Computed values

(110)-oriented MnFeAl2 surface (space group Fm-3m), 8.2 Å film
functional: PBEsol
density of states within about 0.2 eV of the Fermi level: 0.681 states/eV per atom
spin polarisation near the Fermi level: -38.45 %
largest spin moment on one atom: 2.838 μB

(100)-oriented LaPtBN surface (space group P4/nmm), 9.5 Å film
functional: LDA
remark: doubtful
density of states within about 0.2 eV of the Fermi level: 0.431 states/eV per atom

(010)-oriented Ag2Te3 surface (space group Immm), 8.7 Å film
functional: PBEsol+D3(BJ)
density of states within about 0.2 eV of the Fermi level: 0.337 states/eV per atom

(100)-oriented SrRhGa3 surface (space group I4mm), 10.8 Å film
functional: PBEsol
density of states within about 0.2 eV of the Fermi level: 0.532 states/eV per atom

BaRhAg2In4 (space group R-3m)
functional: HSE06
density of states within about 0.2 eV of the Fermi level: 0.328 states/eV per atom

RhPt2Zn (space group I4/mmm)
functional: PBEsol
density of states within about 0.2 eV of the Fermi level: 1.238 states/eV per atom
mean Fermi velocity: 2.287 10⁵ m/s
spin polarisation near the Fermi level: 2.09 %
shear modulus (Hill average): 77.24 GPa
Young's modulus (Hill average): 209.4 GPa
elastic constant C11: 310.6 GPa

(100)-oriented Cu8In surface (space group I4/mmm), 15.5 Å film
functional: LDA
remark: doubtful
density of states within about 0.2 eV of the Fermi level: 0.334 states/eV per atom

(100)-oriented Au2AgIn surface (space group I-4m2), 6.1 Å film
functional: HSE06
density of states within about 0.2 eV of the Fermi level: 0.304 states/eV per atom

(101)-oriented Ca5PdAg4 surface (space group P4/mmm), 7.1 Å film
functional: PBEsol
density of states within about 0.2 eV of the Fermi level: 0.469 states/eV per atom

(001)-oriented VCr surface (space group Imma), 8.3 Å film
functional: r2SCAN
density of states within about 0.2 eV of the Fermi level: 0.919 states/eV per atom

PdNi4, slab model of the (110) surface, about 9 Å thick ({100} on the underlying cubic axes), with Fe for the outermost Pd
functional: HSE06
remark: doubtful: the run may have ended in a false, metastable or unconverged electronic or spin state
density of states within about 0.2 eV of the Fermi level: 0.244 states/eV per atom
spin polarisation near the Fermi level: -11.48 %
largest spin moment on one atom: 3.492 μB

(10-10)-oriented Rh2Au3Zn4 surface (space group P-3m1), 14.8 Å film
functional: HSE06
density of states within about 0.2 eV of the Fermi level: 0.255 states/eV per atom

TiTaB3 (space group Cmcm), (001) surface, 7.7 Å film
functional: HSE06
density of states within about 0.2 eV of the Fermi level: 0.290 states/eV per atom

(001)-oriented SrCuGe surface (space group P213), 6.5 Å film
functional: r2SCAN
density of states within about 0.2 eV of the Fermi level: 0.383 states/eV per atom

LaPdPb (space group P-62m)
functional: r²SCAN+rVV10
density of states within about 0.2 eV of the Fermi level: 0.318 states/eV per atom

(010)-oriented V5Mo surface (space group C2/m), 8.5 Å film
functional: r2SCAN
density of states within about 0.2 eV of the Fermi level: 1.262 states/eV per atom

VPd2Ag (space group P4/mmm), (110) surface, 9.8 Å film
functional: OFR2
density of states within about 0.2 eV of the Fermi level: 0.825 states/eV per atom

Sc5CoGa4 (space group P4/mmm)
functional: PBEsol
density of states within about 0.2 eV of the Fermi level: 0.450 states/eV per atom
spin polarisation near the Fermi level: 6.65 %
shear modulus (Hill average): 41.65 GPa
Young's modulus (Hill average): 108.4 GPa
elastic constant C11: 134.8 GPa
elastic constant C12: 59.87 GPa

Zr3PtPd2Zn3 (space group P-62m)
functional: MGGAC
density of states within about 0.2 eV of the Fermi level: 0.697 states/eV per atom

(0001)-oriented V3Zn3Al surface (space group P63/m), 6.5 Å film
functional: r2SCAN
density of states within about 0.2 eV of the Fermi level: 0.788 states/eV per atom

(110)-oriented Hf2MnRh surface (space group P4/mmm), 6.7 Å film
functional: r2SCAN
density of states within about 0.2 eV of the Fermi level: 0.807 states/eV per atom
spin polarisation near the Fermi level: -39.66 %
largest spin moment on one atom: 3.312 μB

LaCoPdP2, (110) film, about 8 Å thick ({100} on the underlying tetragonal axes)
functional: PBEsol
density of states within about 0.2 eV of the Fermi level: 0.646 states/eV per atom

(100)-oriented Ni2InSn2 surface (space group Pmmn), 8.8 Å film
functional: HSE06
density of states within about 0.2 eV of the Fermi level: 0.317 states/eV per atom

(001)-oriented LiCeSn2 surface (space group Cmcm), 6.8 Å film
functional: PBEsol
density of states within about 0.2 eV of the Fermi level: 2.765 states/eV per atom
spin polarisation near the Fermi level: 74.51 %
largest spin moment on one atom: 0.697 μB

SrPt2GaGe (space group P4/nmm)
functional: r²SCAN+D3(BJ)
density of states within about 0.2 eV of the Fermi level: 0.523 states/eV per atom

(100)-oriented Ag2ZnIn surface (space group I4/mmm), 8.3 Å film
functional: HSE06
density of states within about 0.2 eV of the Fermi level: 0.307 states/eV per atom

(100)-oriented MgAgCu2 surface (space group I4/mmm), 7.7 Å film
functional: LDA
remark: doubtful
density of states within about 0.2 eV of the Fermi level: 0.317 states/eV per atom

NbV2Mo (space group P4/mmm)
functional: r²SCAN+SOC
density of states within about 0.2 eV of the Fermi level: 1.300 states/eV per atom
mean Fermi velocity: 3.987 10⁵ m/s

ScRh2Si (space group I4/mmm)
functional: r2SCAN
density of states within about 0.2 eV of the Fermi level: 0.275 states/eV per atom
mean Fermi velocity: 6.679 10⁵ m/s

(010)-oriented ZrPd2Si2 surface (space group Cmc21), 5.6 Å film
functional: r²SCAN+D3(BJ)-ATM+SOC
density of states within about 0.2 eV of the Fermi level: 0.423 states/eV per atom

TiAuAl, slab model of the (11-20) surface, about 9 Å thick
functional: LDA
density of states within about 0.2 eV of the Fermi level: 0.962 states/eV per atom

(10-10)-oriented ZrTi5 surface (space group P-62m), 17.7 Å film
functional: r²SCAN+rVV10
density of states within about 0.2 eV of the Fermi level: 1.124 states/eV per atom